Simulation summary

[PBEsol] monoclinic Sn5GeSiC3 (space group Cm): N(E) within ~0.4 eV of EF = 0.126 states/eV per atom, max. Γ phonon freq. (computed cell) = 581.4 cm^-1, mixing enthalpy with respect to Imm2 Sn5GeSi4 and Imm2 Sn5GeC4 = 76.96 meV per atom
[LDA] orthorhombic Hf6Mn3NiIr2 (space group Immm): N(E) within ~0.4 eV of EF = 0.609 states/eV per atom, highest spin magnetic moment among all atomic sites = 0.000 μB
[HSE06] TaNi2 (space group Fd-3m): N(E) within ~0.4 eV of EF = 0.995 states/eV per atom, max. Γ phonon freq. (computed cell) = 398.1 cm^-1
[optB88-vdW] VAu5 (space group P2/m): N(E) within ~0.4 eV of EF = 0.645 states/eV per atom, highest spin magnetic moment among all atomic sites = 2.644 μB
[LDA] rhombohedral Ag8TeF6 (space group R-3): N(E) within ~0.4 eV of EF = 0.174 states/eV per atom
[r2SCAN] orthorhombic In7N3As3Sb (space group Imm2), -2.4% uniaxial strain along [001]: N(E) within ~0.4 eV of EF = 0.112 states/eV per atom, E_strain = 1.763 meV per atom, uniaxial stress (+ tensile, − compressive) = -0.914 GPa
[vdW-DF2] tetragonal PtAu (space group P4/mmm), 1 + 1 superlattice: N(E) within ~0.4 eV of EF = 1.100 states/eV per atom, intraband plasma frequency ωp (isotropic average) = 5.985 eV, intraband plasma frequency ωp (E ∥ ab) = 6.265 eV, intraband plasma energy for polarisation parallel to the c axis = 5.381 eV, ⟨ρλ⟩ (orientational average) = 9.747 10⁻¹⁶ Ω m², ρλ figure of merit for basal-plane transport = 8.644 10⁻¹⁶ Ω m²
[optB88-vdW] Y10PN (space group P2/m): N(E) within ~0.4 eV of EF = 1.208 states/eV per atom
[mBEEF] ZrNbGa (space group I4/mmm): N(E) within ~0.4 eV of EF = 0.758 states/eV per atom
[r2SCAN+SOC] tetragonal ordered Ta0.5Nb0.5Pt4 (space group P4/m): N(E) within ~0.4 eV of EF = 0.884 states/eV per atom, mixing enthalpy with respect to I4/m TaPt4 and I4/m NbPt4 = -0.436 meV per atom
[PBEsol+SOC] orthorhombic Ce2Fe3CoP4 (space group C222) (remark: doubtful): N(E) within ~0.4 eV of EF = 1.643 states/eV per atom
[AM05] Zr2TaNbGe2 (space group Immm): N(E) within ~0.4 eV of EF = 0.525 states/eV per atom